r2SCAN+rVV10 predicts that orthorhombic Pca2₁ Hf₀.₅Zr₀.₅O₂ ((111) film at -1% biaxial strain, one quasi-random Hf16Zr16O64 cell) has a Z*(Hf), mean of 5.25 e, a Z*(Zr), mean of 5.34 e and a Z*(O), mean of -2.65 e. r2SCAN+rVV10 predicts that monoclinic (P21/c) HfO2 (clamped to the polar phase's (101) plane at -1% biaxial strain, in its own lowest orientation) (remark: the monoclinic phase is strongly distorted) has a Z*(Hf), mean of 5.25 e and a Z*(O), mean of -2.62 e.